| compound | case | functional | remark | energy of the transition state less that on the clean surface, both relative to the gas [eV] |
|---|---|---|---|---|
| reaction Co(tmeda)Cl2* → Co(CH3N(CH2)CH2CH2N(CH3)CH3)Cl2* + H* on Si-terminated CoSi2(111) precovered with 2.7 N(CH3)2 per nm² | 1.49 nm² cell, tmeda: tetramethylethylenediamine | r2SCAN+rVV10//rev-vdW-DF2 | the same calculation in rev-vdW-DF2 missed its lab check on clean surfaces' barriers; the clean surface was searched harder than the layer; it binds differently on the clean surface; further bonds break past the saddle | 1.31 |
| the reaction SiH2I2* → SiHI2* + H* on Si-terminated TaSi2(10-12) precovered with 7.9 CH3O per nm² | 1.53 nm² cell | rev-vdW-DF2 | this method missed its lab check on clean surfaces' barriers; the layer has a lower arrangement that the search missed; the surface itself rearranges; counts from the reactant's rearranged layer; the top may be too high, as its layer is in a higher form than the reactant's; the search may have missed a lower arrangement of the layer; may include a further rebuilding of the surface; it binds differently on the clean surface; the clean surface's value is doubtful | 2.23 |
| dissociation of adsorbed CH3CH2OH into adsorbed CH3CHOH and H on Mo(110) with 2.3 preadsorbed Cp ligands per nm² | 1.75 nm² cell | r2SCAN+rVV10//rev-vdW-DF2 | the same calculation in rev-vdW-DF2 missed its lab check on clean surfaces' barriers; the clean surface's cell may differ in width | 0.31 |
| reaction N2H4* → 2 NH2* on Ru(0001) precovered with 1.3 chd per nm² | 1.59 nm² cell, chd: 1,3-cyclohexadiene | optB88-vdW//rev-vdW-DF2 | the same calculation in rev-vdW-DF2 missed its lab check on clean surfaces' barriers; the search may have missed a lower arrangement of the layer; the clean surface's cell may differ in width | 0.30 |
| the reaction H2* + Cl* → HCl* + H* on Co/Si-terminated CoSi(100) precovered with 8.5 Cl per nm² | 1.17 nm² cell | rev-vdW-DF2 | this method missed its lab check on clean surfaces' barriers; the barrier may be too high, as the path starts above the reactants' lowest state; the surface itself rearranges; it binds differently on the clean surface; the clean surface's value is doubtful | 1.63 |
| Ir(CH2CHCH2)3* → Ir(CH2CHCH2)2* + CH2CHCH2* on Ir(111) with 1.9 CH2CHCH2/nm² preadsorbed | 1.61 nm² cell | rev-vdW-DF2 | this method missed its lab check on clean surfaces' barriers; it binds differently on the clean surface; the clean surface's value is doubtful | 0.76 |
| reaction Rh(hfac)(CO)2* → Rh(CO)2* + hfac* on Rh(211) precovered with 5.6 CO per nm² | 1.78 nm² cell, hfac: hexafluoroacetylacetonate | rev-vdW-DF2 | this method missed its lab check on clean surfaces' barriers; the barrier may be too high, as the path starts above the reactants' lowest state; DFT didn't follow the whole path; it binds differently on the clean surface; the clean surface's value is doubtful | 2.07 |
| cleavage of Si2H6* to 2 SiH3* on Si-terminated Mo3Si(110) at 3.0 CO nm⁻² precoverage | 1.35 nm² cell | rev-vdW-DF2 | this method missed its lab check on clean surfaces' barriers; the clean surface's value is doubtful | 0.03 |